Calculated properties

formula  symmetry  case  measured  method  result
ordered Hf0.75Ti0.25O2  Fmm2  lanthanum-for-hafnium substitution (4-fold site), 1 in 6  -  GGA-PBE  calculated largest spacing between adjacent energy levels near the Fermi level 3.304 eV; calculated occupied-unoccupied gap 0.000 eV
orthorhombic V2O5  Pmmn  two-dimensional (2D) nanosheet, 2 layers  V2O5 (Pmmn): electron affinity 6.46 eV  PBE+D3(BJ)  EA 6.85 eV